Compound & Symmetry & Theory & Result \\
\hline
C$_4$H$_{15}$NO$_{12}$Si$_5$ & P2$_1$ & r²SCAN+rVV10 & electrons per atom (filled shells, C 2p) 3.1; band centre from the valence band top (filled shells, C 2p) -4.08 eV; electrons per atom (filled shells, O 2p) 5.2; band centre from the valence band top (filled shells, O 2p) -2.82 eV \\
Ir$_4$Ti$_5$Zn & P4/mmm & r2SCAN meta-GGA & states at Fermi level with spin-orbit coupling 0.98 per eV per atom; cohesive energy with spin-orbit coupling 5.77 eV/atom \\